{"formula": "overlayer of CN on the Si-terminated hexagonal MoSi₂(10-11) surface", "case": "A = 1.07 nm²", "xc": "rev-vdW-DF2", "remark": "not checked against measurements; the surface itself rearranges; may be far too high, as forms that rebuild the surface were set aside", "mean formation energy per adsorbate (14.1 per nm², against CH4(g), NH3(g) and H2(g)) [eV]": 2.74}
{"formula": "monoclinic HfO₂", "sg": "P2₁/c, no. 14", "case": "Re-for-Hf substitution, N↑ − N↓ equivalent to 0 μB at q = -3 and 1 μB at q = -4, higher-lying local minimum at q = -3", "xc": "HSE06", "remark": "one charge is never the lowest (negative U); a lower electronic state was found; the host also self-traps holes; such energies were too low in their lab check", "vertical emission energy if radiative (hole capture at charge -4) [eV]": 3.32, "vertical photoionization energy (hole release from charge -3) [eV]": 5.33}
{"formula": "bare Cu(111) surface", "case": "reaction [C6H6N]* + HfCp(NMe2)3 → NMe2* + [C6H6N]Hf(C5H5)(NMe2)2 (HfCp(NMe2)3 = (cyclopentadienyl)tris(dimethylamido)hafnium) at a full inhibitor layer of aniline (bound by aniline → C6H6N* + ½ H2; 5.4 per nm²), less one molecule per cell,, surface cell area 1.48 nm², p = 10 Pa", "xc": "transition-state theory on r2SCAN+rVV10", "remark": "not checked against measurements; a higher saddle may lie on the way; a surface atom is drawn up, over an unknown barrier; an inhibitor lifts off the surface, over an unknown barrier; from a constrained structure, not a true saddle; the true top may be higher; with estimated vibrations", "log10 of the prefactor of the reaction from the adsorbed state in s⁻¹ (250 °C)": 12.7, "log10 of the rate constant of the reaction from the adsorbed state in s⁻¹ (250 °C)": -14.0}
{"formula": "4H-SiC", "case": "Ta-for-Si substitution, at the k site of Si, total magnetic moment 0 μ_B for q = +1 and 1 μ_B for q = 0", "xc": "r2SCAN", "remark": "this method missed its lab check", "transition level above valence band (+1/0) [eV]": 2.17, "transition level below conduction band (+1/0) [eV]": 0.44}
{"formula": "gas-phase reaction CoCp(CO)2 + Si(NH2)4 → Co(NHSi(NH2)3)(CO)2 + CpH", "case": "second reactant: a molecular model of an amino group; surface modeled: silicon nitride", "xc": "ωB97M-V//ωB97X-D3(BJ)", "remark": "not checked against measurements; the new group bends back onto the metal, which a surface may not allow; a ground state's spin is unsure", "reaction enthalpy at 298 K [kJ/mol]": 102.3, "Gibbs energy of reaction at 100 °C and 1 bar [kJ/mol]": 88.9, "Gibbs energy of reaction at 200 °C and 1 bar [kJ/mol]": 86.2, "Gibbs energy of reaction at 300 °C and 1 bar [kJ/mol]": 83.7, "Gibbs energy of reaction at 400 °C and 1 bar [kJ/mol]": 81.3}
{"formula": "low-density amorphous structure of InGaZnO₄ at 4.75 grams per cubic centimetre", "case": "Ga atom (bonded to 4 O; 3.95 Å from the defect) at interstitial H (charge +1; as a hydroxyl; nearest metals Ga at 2.6 Å, In at 2.8 Å, Ga at 2.9 Å, Zn at 3.0 Å and Zn at 3.4 Å)", "xc": "r2SCAN", "remark": "such values missed their lab check; a learned potential made the glass", "quadrupole coupling C_Q of ⁷¹Ga [MHz]": -18.3, "field-gradient asymmetry η": 0.62}
{"formula": "amorphous In2O3", "case": "O atom (bonded to 4 In; 3.78 Å from the defect) at an O vacancy holding one H (charge -1; as H on metal; the missing O was bonded to 3 In; nearest metals In at 2.1 Å, In at 2.4 Å, In at 2.5 Å, In at 3.2 Å and In at 3.6 Å)", "xc": "LAK on r2SCAN geometries", "remark": "such values missed their lab check; a learned potential made the glass; it may ionize in a larger cell; metals trap two of the electrons, and in HSE06 such forms are almost never as stable as charge +1; includes a lasting rearrangement of the glass", "quadrupole coupling C_Q of ¹⁷O [MHz]": -1.47}
{"formula": "gas-phase reaction Ge(NEt2)4 + HF → GeF(NEt2)3 + HNEt2", "xc": "ωB97M(2)//PBE0-D3(BJ)", "remark": "not checked against measurements", "reaction enthalpy at 298 K [kJ/mol]": -69.9}